AlGaSc2O6 in #187 by r²SCAN -> direction-averaged hole mass m_h (harmonic mean) 1.165 m_e